Calculated properties

Crystal & Symmetry & Case & Theory & Remark & Result & experimental value \\
\hline
CaNi6As4 & P-6m2 & Cu substituting for Ni (11-fold site), 1 in 18 & DFT (r2SCAN) & - & N(E) within ~0.4 eV of E$_{F}$ 0.555 states/eV per atom & - \\
orthorhombic BaNb$_{2}$O$_{6}$ (100) surface & Pbam & 6.1 Å thick layer & r2SCAN+D3(BJ)-ATM & - & surface energy 0.93 J/m² & - \\
IrRhNi2 & I-4m2 & - & HISS+SOC & - & N(E) within ~0.2 eV of E$_{F}$ 0.631 states/eV per atom; average v$_{F}$ 4.262 10⁵ m/s & - \\
monoclinic Sc$_{2}$W$_{2}$C$_{3}$ (110) surface & C2/m & 9.1 Å thick layer & DFT (r2SCAN) & - & N(E) within ~0.2 eV of E$_{F}$ 0.559 states/eV per atom & - \\
rubidium hexaiodopalladate & I4/m & - & SevenNet-0 (machine-learned potential) & doubtful & bulk modulus B 9 GPa & - \\
SrY4In5 & P4/mmm & - & DFT-PBEsol & - & N(E) within ~0.2 eV of E$_{F}$ 0.577 states/eV per atom & - \\
Zr2TiSiO8 & Cmm2 & neutral Zr vacancy (site 2 of 2), 48-atom cell & optB88-vdW & - & net magnetic moment of the simulation cell (spin only) 2.002 Bohr magnetons; largest local magnetic moment (spin contribution) 0.588 Bohr magnetons & - \\
Mo4ReS8Se2 & Cm, monoclinic & sheet, 2 layers thick & r2SCAN+D3(BJ)+SOC & doubtful: the average over energy may be far from the value at the Fermi level itself, and can even change the other way & N(E) within ~0.2 eV of E$_{F}$ 0.465 states/eV per atom & - \\
tetragonal BSi$_{2}$P (110) surface & I$\bar{4}$2d & 5.3 Å thick layer & vdW-DF3-opt2 & doubtful: it includes the strain energy of another functional's geometry & surface energy 1.95 J/m² & - \\
orthorhombic Zr$_{3}$GeO & Cmcm & - & hybrid DFT (HSE06) & doubtful: it includes the strain energy of another functional's geometry & formation energy per atom -1.58 eV atom⁻¹ & - \\
CaMg2Al2N4 & Cm & neutral Mg vacancy (3-fold site), 27-atom cell, from the pure elements & DFT-PBEsol & - & defect formation energy 5.29 eV & - \\
Nb10Mo & C2/m & - & DFT (r2SCAN) & - & N(E) within ~0.4 eV of E$_{F}$ 1.259 states/eV per atom & - \\
monoclinic Si$_{11}$Ge & C2 & - & DFT-PBEsol & - & Voigt–Reuss–Hill shear modulus 59.03 GPa; polycrystalline Young's modulus (Hill) 140.4 GPa; maximum phonon frequency at Γ (simulation cell) 503.6 1/cm; isotropic Poisson ratio (VRH) 0.189; empirically predicted hardness H$_{V}$ 8.913 GPa; longitudinal wave velocity of the polycrystalline aggregate 7.264 km s⁻¹ & - \\
Li2InSbSe4 & I-4m2 & - & DFT (r2SCAN) & - & theoretical band gap E$_{g}$ 0.00 eV & - \\
La2FeSnO6 & R-3, rhombohedral & Zr substitutional on La, 1 of 6 replaced & hybrid DFT (HSE06) & not the ground state & theoretical electronic gap between occupied and empty levels 1.821 eV; net magnetic moment of the simulation cell (spin only) 13 Bohr magnetons; largest local magnetic moment (spin contribution) 4.149 Bohr magnetons & - \\
hexagonal Sc$_{4}$InC$_{2}$S & P$\bar{6}$m2 & In-site Zn, 1 in every 4 substituted & DFT (LDA) & - & N(E) within ~0.4 eV of E$_{F}$ 0.413 states/eV per atom & - \\
rhombohedral SbSeCl & R$\bar{3}$m & ultrathin sheet, 1 layer thick & rVV10 & doubtful & E$_{vac}$ − E$_{CBM}$ 5.58 eV & - \\
trigonal Zr$_{3}$CoAl$_{3}$Sn$_{2}$ & P31m & neutral vacant Al site, 27 atoms per supercell, pure elements as reference & hybrid DFT (HSE06) & doubtful: it includes the strain energy of another functional's geometry & defect formation energy 2.25 eV & - \\
rhombohedral CoPt$_{2}$Cu$_{2}$ (11$\bar{2}$0) surface & R3m & 8.0 Å thick layer & MACE-MPA-0 (machine-learned potential) & - & surface energy 1.83 J/m² & - \\
hexagonal ordered Mg$_{2.5}$Zn$_{0.5}$Ga & P6$_{3}$/mmc & Zn-site Cu, 1 in every 6 substituted & DFT (r2SCAN) & - & N(E) within ~0.4 eV of E$_{F}$ 0.252 states/eV per atom & - \\
tetragonal Ba$_{2}$SrIn & P4mm & neutral vacant Sr site, 32 atoms per supercell, pure elements as reference & PET-OMat-S (machine-learned potential) & - & defect formation energy 1.45 eV & - \\
Cu2ZnI4 & P-42m & neutral Cu interstitial, 28-atom cell, from the pure elements & DFT-PBEsol & - & defect formation energy 2.16 eV & - \\
tetragonal Ti$_{4}$AgZn & P4/mmm & - & r2SCAN+D3(BJ) & - & theoretical band gap E$_{g}$ 0.00 eV & - \\
rhombohedral Rh$_{3}$In$_{2}$S$_{2}$ & R$\bar{3}$m & - & DFT-PBEsol & - & formation energy per atom -0.56 eV atom⁻¹ & - \\
A-type Y$_{2}$O$_{3}$ & P$\bar{3}$m1 & - & hybrid DFT (HSE06) & - & theoretical band gap E$_{g}$ 5.75 eV & Y2O3 (Ia-3): band gap 5.6 eV (approximate value) \\
Hf2TeS3 & P-3m1 & - & HSE06+D3(BJ) & doubtful: it includes the strain energy of another functional's geometry & energy of mixing ΔE$_{mix}$ (reference states: HfS$_{2}$ and HfTe$_{2}$, both in space group P$\bar{3}$m1) 24.99 meV per atom & - \\
HfCrP & - & film with its surfaces parallel to the (001) planes, about 8 Å thick, with niobium in place of the outermost hafnium & DFT-PBEsol & doubtful & ⟨d$_{NN}$⟩ 2.440 Å; geometric thickness (center to center of the outermost atoms) 5.819 Å; distance from a substituted site to the nearest host atom in the film 2.520 Å & - \\
triclinic Al$_{2}$Sn$_{2}$Si$_{2}$O$_{11}$ & P$\bar{1}$ & - & rev-vdW-DF2 & doubtful: the cell and its end members may not have kept one structure & energy of mixing ΔE$_{mix}$ (reference states: Al$_{2}$Si$_{4}$O$_{11}$ and Al$_{2}$Sn$_{4}$O$_{11}$, both in space group P$\bar{1}$) 94.38 meV per atom & - \\
triclinic Y$_{6}$Si$_{2}$SbTe$_{3}$ & P$\bar{1}$ & Si-site In, 1 in every 6 substituted & optB88-vdW & doubtful: it includes the strain energy of another functional's geometry & energy of substitution 1.37 eV & - \\
Magnéli phase Ti$_{5}$O$_{9}$ & - & O-site C (site 8 of 9), 1 in every 18 substituted & DFT (r2SCAN) & - & N(E) within ~0.4 eV of E$_{F}$ 0.406 states/eV per atom; spin polarization P close to the Fermi level 44.82 %; net magnetic moment of the simulation cell (spin only) 1.99 Bohr magnetons; largest local magnetic moment (spin contribution) 0.254 Bohr magnetons & - \\
tetragonal Cu$_{2}$InAlTe$_{4}$ (100) surface & I$\bar{4}$ & 6.1 Å thick layer & r2SCAN+D4 & - & ionization potential 4.97 eV & - \\
Au4Al3 & I4/mmm & (110) surface, 12.2 Å film & optB86b-vdW & doubtful & N(E) within ~0.2 eV of E$_{F}$ 0.313 states/eV per atom & - \\